Within DFT-HSE06, the H-decorated V_O near the interface of HfO2/SiO2/Si(001), model 2 (0.0 Å deep in Si, interface 1, top SiO2/Si(001) interface) (remark: one site in one model) is found to have a net spin moment of the cell at charge -1 of 0.00 μ_B, a shortest interatomic distance from the H atom to a bonded neighbour, Si, charge state -1 of 1.532 Å and an intrinsic atomic orbital (IAO) partial charge of H in charge state -1 of -0.18 e.

an O vacancy with added 2 H near the interface of SiO2 on 4H-SiC(11-20) (0.6 Å into the amorphous SiO2 from interface 1) was studied in DFT-HSE06 (remark: one site in one model), where its net spin moment of the cell at charge +2 equals 0.00 μ_B.

Within DFT-HSE06, an N vacancy with added F near the interface of pseudomorphic Al0.25Ga0.75N on GaN(0001) (1.0 Å into the Al0.25Ga0.75N from interface 1, the Ga face, (0001), of GaN against Al0.25Ga0.75N) (remark: one site in one model) is found to have a net spin moment of the cell at charge 0 of 0.00 μ_B, a shortest interatomic distance from the F atom to a bonded neighbour, Ga, charge state 0 of 1.915 Å and an intrinsic atomic orbital (IAO) partial charge of F in charge state 0 of -0.45 e.

Within DFT-HSE06, the N_O centre near the interface of Al2O3-capped GaN(0001) (a-Al2O3/GaN(000-1) N-face, interface 2, 4.6 Å into the a-Al2O3, site bonded to 3 Al) (remark: one site in one model) is found to have a net spin moment of the cell at charge +1 of 2 μ_B, a shortest interatomic distance from the N atom to a bonded neighbour, Al, charge state +1 of 1.935 Å, an intrinsic atomic orbital (IAO) partial charge of N in charge state +1 of -0.31 e and a largest Hirshfeld atomic magnetic moment, on N, in charge state +1 of 1.61 μ_B.

Within HSE06-D3(BJ) on r2SCAN+rVV10 geometries, one H atom on a free-standing graphene sheet with a double-vacancy defect (in its deepest site) (remark: bonds of the sheet break open) is found to have a net spin magnetisation of 1 μ_B.

a V_N–2H complex near the SiO2/GaN(1-100) interface (in the GaN, 0.5 Å away from interface 1) was studied in DFT-HSE06 (remark: one site in one model; the passivant doesn't stay bonded at the defect; the defect moves or rebonds away from this site; its depth differs with its charge), where its net spin moment of the cell at charge +5 equals 0.00 μ_B.

Within RPBE-D3(0) on r2SCAN+rVV10 geometries, a single F atom on freestanding graphene with a pore formed by removing one C₆ ring and replacing the 6 edge atoms with N (permeation TS) is found to have a net spin magnetisation of 0.99 μ_B.

an O vacancy near the interface of SiO2 on relaxed Si0.25Ge0.75(001) (1.5 Å into the amorphous SiO2 from interface 1, at a site bonded to 2 Si) was studied in DFT-HSE06 (remark: one site in one model), where its net spin moment of the cell at charge +2 equals 0.00 μ_B and its shortest Si-Si distance across the vacancy in charge state +2 equals 4.42 Å.